Computed values

At the HSE06 level, the (101) facet of PtS (space group P4<sub>2</sub>/mmc, #131) (12.1 Å film) shows an IP of 6.11 eV.
According to r²SCAN, the (010) facet of Ta<sub>2</sub>WMoSi<sub>8</sub> (space group Cmm2, #35) (8.0 Å film) has an avg. NN distance r<sub>NN</sub> of 2.521 angstrom, a film thickness (nucleus to nucleus) of 6.386 angstrom and a shortest interatomic distance d<sub>min</sub> of 2.500 angstrom.
At the r²SCAN level, Co substituting for Cu in BiCuSeO (space group P4/nmm) (1 in 8) (remark: doubtful: the moment doesn't fit the electron count, so bands are partly filled on this k-mesh) shows a net spin magnetisation per cell of 2.222 μB and a highest spin moment of any atom of 1.967 μB.
At the r²SCAN level, the (11-20) facet of Li<sub>2</sub>F (space group P-3m1, #164) (4.3 Å film) shows a mean density of states in a window of roughly ±0.2 eV centred on E<sub>F</sub> of 0.225 states/eV per atom.
According to GGA-PBE, a neutral N-site vacancy (V<sub>N</sub>) (next to 3 In and 3 Sc) in ScInAlN<sub>3</sub> (space group P3m1, #156) (24-atom cell, from the pure elements) has a formation energy E<sub>f</sub> of 2.49 eV.
According to B3LYP, Sr2ZrTiO6 (space group P4mm) has a calculated band gap of 4.34 eV.
According to GGA-PBEsol, a (100) thin film of InBi (about 12 Å thick, with Sb for the outermost Bi) has an avg. NN distance r<sub>NN</sub> of 3.017 angstrom, an out-of-plane distance between the outermost atoms of 9.587 angstrom and a nearest-neighbor distance between a substituted site and the rest of the film of 2.943 angstrom.
At the GGA-PBEsol level, N substituting for O (site 3 of 6) in TaNbO5 (space group Pmm2) (5% N) shows a unit-cell edge length a of 3.832 angstrom, a lattice parameter b of 12.97 angstrom, a c of 3.923 angstrom, an avg. dopant–NN distance (2 neighbors) of 1.996 angstrom and a ΔV/V (per-atom volumes) of 0.664 %.
According to GGA-PBEsol, a (001) thin film of Cu<sub>3</sub>Al<sub>2</sub> (about 8 Å thick ({210} on the underlying cubic axes)) has an electron work function of 4.41 eV.
According to rev-vdW-DF2, the (110) facet of Li<sub>2</sub>LuIn (space group Fm-3m, #225) (9.6 Å film) has a mean density of states in a window of roughly ±0.2 eV centred on E<sub>F</sub> of 0.662 states/eV per atom.
At the r²SCAN level, SrCu<sub>2</sub>Ga (space group R-3m, #166) shows a mean density of states in a window of roughly ±0.4 eV centred on E<sub>F</sub> of 0.418 states/eV per atom.
At the rVV10 level, the (100) facet of ThCo<sub>2</sub>Si<sub>2</sub> (space group I4/mmm, #139) (4.0 Å film) shows an electron work function of 4.28 eV.
According to r2SCAN+rVV10, Si-site As (As<sub>Si</sub>) in SiGe<sub>3</sub> (space group P-4m2, #115) (1 in 8) (remark: doubtful: it includes the strain energy of another functional's geometry) has an energy of substitution of 0.71 eV.
At the GFN1-xTB (tight binding) level, In4AsP3 (space group P-43m) shows a highest zone-center phonon frequency of the computed cell of 329.7 cm^-1 and a formation energy referenced to the F-43m phases of InP and InAs of -19.45 meV per atom.
At the HSE06 level, an atomically thin sheet of HfTeS (remark: doubtful: it includes the strain energy of another functional's geometry) shows an enthalpy of mixing from the two-dimensional end members HfS<sub>2</sub> and HfTe<sub>2</sub> of the same structure type of 23.03 meV per atom.
According to LDA, P-site O (O<sub>P</sub>) (next to 3 Al and 1 Ga) in GaAlP<sub>2</sub> (space group P3m1, #156) (1 in 18) (remark: doubtful) has a net spin magnetisation per cell of 0.500 μB and a highest spin moment of any atom of 0.239 μB.
At the r²SCAN level, the (100) facet of Y<sub>3</sub>Al<sub>2</sub> (space group P4<sub>2</sub>/mnm, #136) (4.1 Å film) shows a mean density of states in a window of roughly ±0.2 eV centred on E<sub>F</sub> of 1.143 states/eV per atom.
According to PBE+D3, Ga2AsN (space group P-4m2) has a formation energy referenced to the F-43m phases of GaAs and GaN of 294.4 meV per atom.
At the GGA-PBE level, C-site N (N<sub>C</sub>) in a sheet of YCBr (25% N) shows an out-of-plane distance between the outermost atoms of 6.657 angstrom, a mean dopant–nearest-neighbour distance of 1.345 angstrom and a relative change in area per atom of 0.207 %.
At the SevenNet-l3i5 (machine-learned potential) level, the (111) facet of L12 CdPt<sub>3</sub> (6.9 Å film) shows a surface formation energy of 1.25 J/m².
At the PW91 level, Si<sub>2</sub>SnC (space group P31m, #157) shows a calculated band gap of 0.28 eV.
At the GGA-PBE level, Pb<sub>2</sub>BiSbS<sub>6</sub> (space group C2/m, #12) shows an average volume per atom of 26.5 Å3/atom.
According to r²SCAN, Al-site Mg (Mg<sub>Al</sub>) in AlGa<sub>3</sub>N<sub>4</sub> (space group P-43m, #215) (1 in 4) has a calculated largest gap near E<sub>F</sub> of 2.687 eV and a calculated ε(lowest unoccupied) − ε(highest occupied) of 0.000 eV. When Al0.25Ga0.75N (alloy) is measured, the optical gap is 4.2 eV (film, nanostructure, 10 K, approximate absorption edge, waveguide layer in GaN quantum dot heterostructure, photoluminescence excitation).
According to vdW-DF, the (10-10) facet of Sc<sub>2</sub>AlN<sub>3</sub> (space group P-3m1, #164) (10.7 Å film) has a conduction band minimum below the vacuum level of 2.82 eV.
At the PBE+U level, the (100) facet of MgFeF<sub>4</sub> (space group Cmmm, #65) (10.0 Å film) shows a magnetic moment per atom of 0.67 μ_B/atom.
At the PET-OMAD-S (machine-learned potential) level, Li<sub>3</sub>InGa (space group R3m, #160) shows a softest optical mode frequency at q = 0 (negative if unstable) of 116.0 cm^-1.
At the r²SCAN level, a neutral Al interstitial (Al<sub>i</sub>) in 2H-AlP (36-atom cell, Al-rich) shows a formation energy E<sub>f</sub> of 3.83 eV.
At the GGA-PBE level, L12 LaTl<sub>3</sub> shows a mean density of states in a window of roughly ±0.2 eV centred on E<sub>F</sub> of 0.485 states/eV per atom.
According to HSE06@PBE, neutral Zn on the Cd site (Zn<sub>Cd</sub>) (site 2 of 2) in Mg<sub>2</sub>CdZnO<sub>4</sub> (space group P3m1, #156) (48-atom cell) has a calculated largest gap near E<sub>F</sub> of 2.136 eV and a calculated ε(lowest unoccupied) − ε(highest occupied) of 2.136 eV.
According to revPBE, the (010) facet of ZrTiSi<sub>2</sub> (space group P2<sub>1</sub>/m, #11) (7.3 Å film) has a mean density of states in a window of roughly ±0.2 eV centred on E<sub>F</sub> of 0.576 states/eV per atom.
At the r²SCAN level, Ge-site Al (Al<sub>Ge</sub>) in zincblende GeC (space group F-43m, #216) (1 in 16) shows an energy of substitution of -0.01 eV.
At the PBE+D3(BJ) level, Bi<sub>2</sub>SbAsSeTe<sub>5</sub> (space group Pm, #6) shows an average volume per atom of 30.5 Å3/atom.